DFT results

formula	system	theory	remark	result
the gas-phase reaction Ti(tBu)Cl3 → TiHCl3 + Me2C=CH2	-	ωB97M(2)//PBE0-D3(BJ)	not checked against measurements	molar enthalpy of reaction, Δ_rH_m, at 298 K 138.7 kJ mol⁻¹
amorphous multicomponent oxide with In, Ga and Zn cations in a mole ratio of 2:1:1	O atom (neighbours Ga at 1.83 Å (which has 4 O), Zn at 2.04 Å (4 O), In at 2.13 Å (5 O), Zn at 2.32 Å (4 O); 2.01 Å from the defect) at an O vacancy (charge +2; the missing O was bonded to 1 In, 1 Ga and 2 Zn; nearest metals Zn at 1.9 Å, In at 2.4 Å, Zn at 2.8 Å, Ga at 2.8 Å and Ga at 3.6 Å)	r²SCAN	not checked against measurements; a learned potential made the glass; includes a lasting rearrangement of the glass; without the cell's charged background, about 0.2 eV higher per unit of positive charge; with the core hole its sign may differ	initial-state O 1s binding energy relative to the average for oxygen in the defect-free film 0.79 eV; change in the atom's initial-state O 1s binding energy on introducing the defect 1.07 eV
amorphous InGaZnO4	O atom (bonded to 2 In and 2 Ga; 3.45 Å from the defect) at an O vacancy (charge +2; the missing O was bonded to 3 In and 1 Zn; nearest metals In at 2.2 Å, In at 2.4 Å, Zn at 2.5 Å, In at 2.5 Å and Zn at 3.1 Å)	r²SCAN	such values missed their lab check; a learned potential made the glass	NQCC C_Q for ¹⁷O -1.97 MHz; quadrupolar asymmetry parameter ηQ 0.73
trimethylsilylated α-cristobalite SiO2(101) (2.4 OSiMe3/nm², 2.4 OH/nm²)	surface O atom (bonded to H and Si, and to Zr of the adsorbate; 3.4 Å below the adsorbate-free surface's top heavy atom) beside intact adsorbed ZrCl4, areal coverage of 0.61 per square nanometer	r2SCAN ΔSCF on r2SCAN+rVV10 geometries	its lab check passed, but had no case like this; one of several forms of this termination	binding energy Eb of the oxygen 1s level with respect to the vacuum level of the surface without adsorbates (calibrated to one measured line) 538.83 eV; oxygen 1s core-electron binding energy shift (ΔCEBE) from the same level in the substrate 1.57 eV; initial-state contribution to the substrate-referenced oxygen 1s binding-energy shift 1.66 eV; final-state term of ΔEB(O 1s) relative to the substrate peak -0.09 eV
Ga2Se3 analogue of monolayer α-In2Se3	at -1% biaxial strain, in a form with sixfold metals and the middle anion moved along a lattice vector, on the polar form's lattice	PBEsol	not checked against measurements; the gap closes away from the polar form, so it's sensitive to the k-mesh	energy measured from that of the polar configuration 104.34 meV per 5-atom cell
amorphous phase of Ta2O5	reaction Ta-O + H2O → Ta-OH + H-O of one molecule with one Ta-O bond, bond selected as typical, Ta–O distance 2.05 Å, first shell of 6 O for the attacked Ta and 3 Ta for the leaving O, Ta–O–Ta angles involving the bond 108°, 124°	rev-vdW-DF2 on r2SCAN+rVV10 geometries	the same calculation in r2SCAN+rVV10 missed its lab check on reaction energies; a learned potential made the glass; other bonds change too; the search is unsure in glasses with a metal; the attacked bond doesn't fully break	reaction energy relative to the gas-phase molecule and the pristine glass (negative = exothermic) 0.00 eV
GaN	defect pair of a native N interstitial and H at an interstitial site (N_i–H_i), energetically preferred configuration in each charge state	r²SCAN	not checked against measurements	(+/0) defect level above the top of the valence band 1.20 eV; pressure coefficient of the (+1/0) charge transition level with respect to the valence band edge -4 meV/GPa; pressure coefficient of EC − ε(+1/0) 40 meV/GPa
pristine Ru(0001)	ordered monolayer of the thiol C2H6S (R-SH → RS* + ½ H2, R = ethyl), coverage 4.54 molecules nm⁻², 2 per surface cell	rev-vdW-DF2	this kind of calculation missed its lab check; such changes were mostly too negative	ΔWF upon coating -2.38 eV